First-principles data

When Au3SO4F in P-43m, #215 is calculated with DFT-PBEsol, the volume is 13.9 Å³ per atom. When intermetallic FeCu2Co2Pt4 in Cm, #8 is calculated with DFT-PBEsol, the formation energy is -0.08 eV per atom. When Mn3P (manganese phosphide) in I-4, #82 is calculated with DFT-PBEsol, the formation energy is -0.49 eV per atom. When Pb2HgSe2Cl2 in C2/m, #12 is calculated with hybrid DFT (HSE06) (remark: doubtful: it relaxed to a cell whose proportions differ from the given one's by over 8%), the theoretical band gap is 2.58 eV.